Computed values

With GGA-PBE, we obtain for Ta2NbO6 in P-3m1 an a of 3.627 Å, a unit-cell edge length c of 8.203 Å, a mass density of 9.789 g cm⁻³, a mean nearest-neighbour distance of 2.101 Å and a shortest interatomic distance of 2.036 Å.

With PBE+D3(BJ), we obtain for Pt2ZrHfSe8 in C2/m a mean atomic volume of 22.3 Å^3/atom.

With GGA-PBEsol, we obtain for the (110) surface of B2 TiZn in Pm-3m (10.9 Å film) a vacuum work function of 4.32 eV.

With r2SCANh, we obtain for InGaO3 in R3c a computed VBM–CBM gap of 3.31 eV. Experiment gives InGaO3 (β-Ga2O3 type, C2/m) a band gap of 3.3 eV (approximate).